DFT (r2SCAN) predicts that tetragonal KNaSmTaO<sub>5</sub> in P4/nmm, tetragonal has an atomic volume of 15 Å^3/atom. DFT (r2SCAN) gives LiYSe2 in R-3m an atomic volume of 23 Å^3/atom. DFT (r2SCAN) predicts that Bi2IrO6 in Pc has an atomic volume of 13 Å^3/atom. DFT (r2SCAN) predicts that orthorhombic RbSc<sub>3</sub>F<sub>10</sub> in Pmma, orthorhombic has an atomic volume of 14 Å^3/atom. DFT (r2SCAN) gives orthorhombic Y<sub>3</sub>AlS<sub>6</sub> in Cmc2<sub>1</sub>, orthorhombic an atomic volume of 23 Å^3/atom. r²SCAN+rVV10 gives K2NiF4-type rubidium tetrachlorocadmate an atomic volume of 31 Å^3/atom. DFT (r2SCAN) predicts that monoclinic ordered Ba<sub>0.75</sub>Sr<sub>0.25</sub>MgF<sub>4</sub> in Cm, monoclinic has an atomic volume of 14 Å^3/atom. r²SCAN+U predicts that spinel magnesium cobaltite has an atomic volume of 9 Å^3/atom.